{"compound": "Mg₂Sr₃BaAs₄", "space_group": "Cm", "system": "uniaxial [001] strain of +1.5%, laterally clamped", "method": "PBEsol", "wavenumber of the lowest-lying optical phonon at the Brillouin zone centre (negative if imaginary) [1/cm]": 66.36}
{"compound": "Al₂PtMo", "space_group": "P4/mmm", "system": "cell parameters taken from MoCuAl₂", "method": "HISS", "remark": "doubtful: differences from other cells or methods may come from unequal k-meshes, smearings or other settings", "wavenumber of the lowest-lying optical phonon at the Brillouin zone centre (negative if imaginary) [1/cm]": 122.5}
{"compound": "NbZrGe₂O₈", "space_group": "Immm", "system": "external pressure of 5 GPa", "method": "r²SCAN", "wavenumber of the lowest-lying optical phonon at the Brillouin zone centre (negative if imaginary) [1/cm]": 132.0}
{"compound": "YLaSeP", "space_group": "R3m", "method": "HSE06", "wavenumber of the lowest-lying optical phonon at the Brillouin zone centre (negative if imaginary) [1/cm]": 119.1}
{"compound": "LaCdSi", "space_group": "P63/mmc", "method": "PBEsol", "wavenumber of the lowest-lying optical phonon at the Brillouin zone centre (negative if imaginary) [1/cm]": 66.05}
{"compound": "CsLi2Sb", "space_group": "Amm2", "method": "SevenNet-0 (machine-learned potential)", "wavenumber of the lowest-lying optical phonon at the Brillouin zone centre (negative if imaginary) [1/cm]": 24.46}
{"compound": "V₃Ti₂C₄", "space_group": "C2/m", "system": "external pressure of 12 GPa", "method": "PBEsol", "wavenumber of the lowest-lying optical phonon at the Brillouin zone centre (negative if imaginary) [1/cm]": 237.7}
{"compound": "Sn2TaNbO7", "space_group": "Cm", "system": "+2% uniaxial strain along [001]", "method": "r²SCAN", "wavenumber of the lowest-lying optical phonon at the Brillouin zone centre (negative if imaginary) [1/cm]": 60.90, "average high-frequency dielectric constant": 5.614, "directionally averaged long-wavelength refractive index": 2.369}